Simulation summary

We ran r²SCAN on LaMg2GaO5 (P-1) and found that its crystal density is 5.49 g/cm³, its signed distance to the hull of all other phases (positive above) is 49 meV per atom and its cohesive energy is 5.63 eV per atom. When La₅As₄H (I4/m) is calculated with r²SCAN, the crystal density is 5.80 g/cm³, the signed distance to the hull of all other phases (positive above) is 59 meV per atom, the cohesive energy is 4.87 eV per atom and the electronic density of states at the Fermi level N(EF) is 0.46 per eV per atom.